First-principles data

hydroxylated α-cristobalite SiO<sub>2</sub>(101) (single silanols, 4.9 OH/nm²), band of the torsion of OH bonded to Si (mixed with the bend of OH bonded to Hf; the higher in wavenumber of 2 such; one mode per cell) at the reacting site before the step O-Hf(C5H5)(OH)2* + H2O → O-Hf(OH)3* + CpH (earlier: HfCp(NMe2)3 binds at O-H and loses NMe2 as HNMe2, then H2O replaces the grafted group's NMe2 with OH, releasing HNMe2 (twice)), 1.6 nm² cell
functional: r²SCAN+rVV10
remark: not checked against measurements
infrared intensity per cell for polarization perpendicular to the surface: 0.6 km/mol